First-principles data

With r²SCAN, we obtain for cubic Ni21Yb2B6 (space group No. 225) a states at the Fermi level per eV per atom of its element (Yb 5d) of 0.20, a states at the Fermi level per eV per atom of its element (Yb 4f) of 4.12, a states at the Fermi level per eV per atom of its element (Ni 3d) of 0.64 and a states at the Fermi level per eV per atom of its element (B 2p) of 0.17.
Calculations on LaNi4In (space group Cmmm) with r²SCAN yield a states at the Fermi level per eV per atom of its element (La 5d) of 0.42, a states at the Fermi level per eV per atom of its element (La 4f) of 0.038, a states at the Fermi level per eV per atom of its element (Ni 3d) of 0.50, a states at the Fermi level per eV per atom of its element (In 5s) of 0.028 and a states at the Fermi level per eV per atom of its element (In 5p) of 0.26.
Calculations on orthorhombic Ru2VTa3 (space group No. 65) with r²SCAN yield a states at the Fermi level per eV per atom of its element (Ta 5d) of 0.28, a states at the Fermi level per eV per atom of its element (V 3d) of 0.96 and a states at the Fermi level per eV per atom of its element (Ru 4d) of 0.28.
Calculations on MnNiGe (space group P-62m) with r²SCAN yield a states at the Fermi level per eV per atom of its element (Mn 3d) of 0.48, a states at the Fermi level per eV per atom of its element (Ni 3d) of 0.53, a states at the Fermi level per eV per atom of its element (Ge 4s) of 0.032 and a states at the Fermi level per eV per atom of its element (Ge 4p) of 0.32.
Calculations on tetragonal FeCr9B6 (space group No. 87) with r²SCAN yield a states at the Fermi level per eV per atom of its element (Cr 3d) of 0.88, a states at the Fermi level per eV per atom of its element (Fe 3d) of 0.69 and a states at the Fermi level per eV per atom of its element (B 2p) of 0.083.
Calculations on tetragonal CuZrY2 (space group No. 123) with r²SCAN yield a states at the Fermi level per eV per atom of its element (Y 4d) of 0.78, a states at the Fermi level per eV per atom of its element (Zr 4d) of 1.26 and a states at the Fermi level per eV per atom of its element (Cu 3d) of 0.078.
With r²SCAN, we obtain for rhombohedral PdRu2Y4 (space group No. 166) a states at the Fermi level per eV per atom of its element (Y 4d) of 0.45, a states at the Fermi level per eV per atom of its element (Ru 4d) of 0.25 and a states at the Fermi level per eV per atom of its element (Pd 4d) of 0.10.
With r2SCAN+U, we obtain for monoclinic IrCuLa2O6 (space group No. 11) a states at the Fermi level per eV per atom of its element (La 5d) of 0.023, a states at the Fermi level per eV per atom of its element (La 4f) of 0.008, a states at the Fermi level per eV per atom of its element (Cu 3d) of 0.013, a states at the Fermi level per eV per atom of its element (Ir 5d) of 0.85 and a states at the Fermi level per eV per atom of its element (O 2p) of 0.085.